According to DFT (PBEsol), ZrSiCSn (P3m1) has a mass density of 5.781 g/cm^3, a mean NN distance of 2.221 Å, a cell parameter a of 3.243 Å, a cell parameter along the c axis of 23.66 Å and an average distance from the Zr site to its first coordination shell of 2.904 Å. At the DFT (PBEsol) level, the Ba-Pd-Bi compound BaPd2Bi2 (P4/mmm) shows a mass density of 9.554 g/cm^3, a mean NN distance of 2.947 Å, a cell parameter a of 4.591 Å, a cell parameter along the c axis of 6.334 Å and an average of the 6 shortest interatomic distances from the Bi site of 2.908 Å. At the DFT (PBEsol) level, the indium aluminum antimonide In3AlSb4 (R3m) shows a mass density of 5.354 g/cm^3, a mean NN distance of 2.762 Å, a cell parameter a of 4.551 Å, a cell parameter along the c axis of 44.52 Å and an average of the 4 shortest interatomic distances from the Sb site of 2.786 Å. Measurements on Au (native gold, Fm-3m) find a density of 19.3 g/cm³. According to DFT (PBE), bcc Au has a mass density of 18.16 g/cm^3, a mean NN distance of 2.860 Å, a cell parameter a of 3.303 Å and an average of the 8 shortest interatomic distances from the Au site of 2.860 Å.